ordered Zn0.2Cd0.8Se0.8S0.2 in I-4 was studied in PET-MAD-S 1.6 (machine-learned potential), where its mean atomic volume equals 26.8 Å3/atom.
ordered Cd0.75Hg0.25S0.5Se0.5 (11-20) in R3m (6.3 Å thin film) was studied in HSE06 hybrid DFT, where its calculated electronic band gap equals 2.21 eV.
Within DFT (PBEsol), Sr2Cu2Zn in C2/m is found to have a density of states within about 0.4 eV of the Fermi energy of 0.529 states/eV per atom, a G_VRH of 17.76 GPa, a Hill Young's modulus EH of 45.29 GPa, a Poisson's ratio (Voigt–Reuss–Hill average) of 0.275, a longitudinal sound speed in the polycrystalline material of 3.318 km s⁻¹ and a transverse sound velocity vt of the polycrystalline aggregate of 1.849 km s⁻¹.
N substituting for O in MgAc2NiO6 in Fm-3m (1 in 24) was studied in PBEsol+U, where its total magnetization of the cell equals 1 μ_B and its largest atomic spin magnetic moment equals 0.535 μ_B.
Sr4IrS6 in R-3c was studied in DFT-LDA (remark: doubtful: it includes the strain energy of another functional's geometry), where its ΔHf equals -1.86 eV per atom.
Sc4HfN5 in Immm was studied in HSE06 hybrid DFT, where its density of states within about 0.2 eV of the Fermi energy equals 0.119 states/eV per atom.
Within HSE06 hybrid DFT, ScCrAs2 (11-20) in R-3m (3.8 Å thin film) is found to have a magnetic moment of 0.75 μ_B/atom.
Li substituting for Mg in MgSc2Au4Al in R-3m (1 in 4) was studied in r2SCAN+D3(BJ)-ATM, where its density of states within about 0.4 eV of the Fermi energy equals 0.430 states/eV per atom.
Within PBEsol+D3(BJ), ordered Cs0.5Rb0.5SrCl3 in Cmmm (remark: doubtful) is found to have a hole effective mass mh* harmonically averaged over directions of 1.666 mₑ.
Within r2SCAN meta-GGA, SnNi2Se3 (0001) in P-3m1 (15.2 Å thin film) is found to have a surface energy of 0.23 J/m^2.
Within r2SCAN+SOC, a neutral Zn vacancy (13-fold site) in BaLa2Zn3 in P4/mmm (24-atom cell) is found to have a density of states within about 0.4 eV of the Fermi energy of 0.894 states/eV per atom.
In the lab, MnPd2Sn (Fm-3m) shows an ordered moment of 4.2 μB (for Mn). Heusler MnPd2Sn was studied in DFT (PBEsol), where its density of states within about 0.2 eV of the Fermi energy equals 0.463 states/eV per atom, its mean carrier speed at the Fermi energy equals 6.384 10⁵ m/s, its spin polarisation near the Fermi level equals -18.63 % and its largest atomic spin magnetic moment equals 3.945 μ_B.